Calculated properties

an antiparallel bilayer of PtSe2 on HfSe2 in AbC BaC stacking, sites lettered from the bottom, anions in capitals, strained to a common lattice; HSE06 on r²SCAN+rVV10 geometries (remark: not checked against measurements); calculated band gap 1.12 eV
180-degree domain wall lying in (010) in ferroelectric Pca21 HfO2, tetragonal mode keeps its sign, polar-layer registry shifted by half a unit cell, lattice strain of 0% in a and -1.5% in b, normal to the polar direction; r²SCAN+rVV10 (remark: not checked against measurements); calculated band gap (of a single domain, on the supercell's k-mesh) 5.00 eV; calculated band gap (with the walls, on the supercell's k-mesh) 4.92 eV; ΔE_VBM relative to a single domain 0.08 eV; ΔE_CBM (vs. single domain) 0.00 eV
layered hexagonal (held flat) Al0.75Sc0.25N with Ca on 6.25% of the cation sites and compensating vacancies on 2.08% of the N sites, stress-free, one quasi-random Al33Sc12Ca3N47 cell; HSE06 on r²SCAN+rVV10 geometries (remark: this method missed its lab check); calculated band gap (counting any defect levels) 2.41 eV
Hf0.5Zr0.5O2 (Pbcn, SG 60) with titanium at 6.25% of cation sites, in-plane lattice fixed to the polar phase's (001) plane at -2% biaxial strain, most stable orientation of this phase, one Hf15Zr15Ti2O64 special quasirandom structure; r²SCAN (remark: not checked against measurements); calculated band gap (counting any defect levels) 3.98 eV
perovskite-type CaHfO3, epitaxial (110) film, in-plane biaxial strain of +2%, orthorhombic Pnma; PBEsol (remark: not checked against measurements); calculated band gap 4.50 eV
oxygen-deficient Al-doped rutile TiO2 (2 Ti-site Al and 1 O vacancy in 16 f.u.), lowest arrangement found, (110) film at -1% biaxial strain, space group Fmm2; LDA (remark: not checked against measurements; the rutile cell can't hold a distortion that may lower it; for one orientation of the dopants); calculated band gap 1.93 eV
polar Pca2₁ phase of HfO2 with 12.5 cat.% Lu and 12.5 cat.% Nb, zero pressure, one Hf24Lu4Nb4O64 SQS; HSE06 (remark: not checked against measurements); calculated band gap (counting any defect levels) 4.66 eV
wurtzite AlN with Mg on 16.7% of the cation sites and Sn on 16.7% of the cation sites, stress-free, one quasi-random Al32Mg8Sn8N48 cell; r²SCAN (remark: the same calculation in HSE06 missed its lab check); calculated band gap (counting any defect levels) 1.90 eV